Simulation summary

With r2SCAN meta-GGA, we obtain for tetragonal AgCa2FeN [P4/mmm, No. 123] a formation energy of -0.51 eV/atom. With r2SCAN meta-GGA, we obtain for tetragonal Ag6AuPt [P4/mmm, No. 123] a reflectance (450 nm) of 55 %, a reflectance (550 nm) of 66 %, a reflectance (633 nm) of 75 % and a reflectance (650 nm) of 77 %. Calculations on triclinic Na2Cu(C5O5)2·6H2O [P-1, No. 2] with r2SCAN+rVV10 yield an elastic constant (C24) of -0.6 GPa, an elastic constant (C25) of -2.9 GPa, an elastic constant (C26) of 8.0 GPa, an elastic constant (C34) of -2.3 GPa, an elastic constant (C35) of 0.7 GPa and an elastic constant (C36) of 1.4 GPa. With r2SCAN meta-GGA, we obtain for tetragonal Ag2InSc3 [P4/mmm, No. 123] a permittivity at 633 nm (ε1) of -1.6 and a permittivity at 633 nm (ε2) of 13. With HSE06 hybrid DFT, we obtain for LiCuInF6 [P42nm] a theoretical band gap of 4.47 eV. With r2SCAN+rVV10, we obtain for monoclinic C13H16O4 [P21, No. 4] a distance to the next valence band of 0.00 eV. Calculations on orthorhombic GdKMnSe3 [Cmcm, No. 63] with r2SCAN+rVV10 shifted to the HSE06 gap yield a refractive index at long wavelengths of 2.30, an electronic permittivity of 5.31, a refractive index at 589 nm of 2.46, a birefringence at long wavelengths of 0.183, a birefringence at 589 nm of 0.259 and a Abbe number of 10. Calculations on monoclinic GePd2Sr2 [C2/c, No. 15] with r2SCAN meta-GGA yield a reflectance (450 nm) of 46 %, a reflectance (550 nm) of 54 %, a reflectance (633 nm) of 56 % and a reflectance (650 nm) of 56 %. With r2SCAN meta-GGA, we obtain for C15 LaMg2 a formation energy of -0.15 eV/atom. Calculations on monoclinic AlAu2Ca2Mg3 [Cm, No. 8] with r2SCAN meta-GGA yield an elastic constant (C11) of 70.9 GPa, an elastic constant (C12) of 43.8 GPa, an elastic constant (C13) of 27.2 GPa, an elastic constant (C22) of 69.0 GPa, an elastic constant (C23) of 50.3 GPa and an elastic constant (C33) of 80.1 GPa. Calculations on orthorhombic Co7Ti2 [Fmmm, No. 69] with r2SCAN meta-GGA yield a log moment slope with log volume of 0.98 and a hydrostatic bulk modulus of 179 GPa. With r2SCAN+U, we obtain for tetragonal GaMn2O4 [P4122, No. 91] a hole mass (in the ab plane) of 46 m_e and a hole mass (along c) of 7.6 m_e. With r2SCAN+rVV10, we obtain for triclinic Ba11S26Ta6 [P1, No. 1] an electron density of states mass of 0.59 m_e, an effective density of conduction states at 300 K of 1.1e+19 per cm³, a distance to the next conduction band of 0.45 eV, a hole mass of 1.3 m_e, a hole density of states mass of 1.8 m_e and an effective density of valence states at 300 K of 6e+19 per cm³. With r2SCAN+rVV10, we obtain for tetragonal ClCs2I5Pu [I4mm, No. 107] an effective density of valence states at 300 K of 6.4e+19 per cm³, a distance to the next valence band of its spin of 0.03 eV and a distance to the valence top of the other spin of 0.14 eV. Calculations on rhombohedral GaRh2Y [R-3m, No. 166] with r2SCAN meta-GGA yield a formation energy of -0.89 eV/atom. Calculations on monoclinic CoRhSc4 [C2/c, No. 15] with r2SCAN meta-GGA yield a states at the Fermi level per eV per atom of its element (Sc 3d) of 0.63, a states at the Fermi level per eV per atom of its element (Co 3d) of 0.22 and a states at the Fermi level per eV per atom of its element (Rh 4d) of 0.21.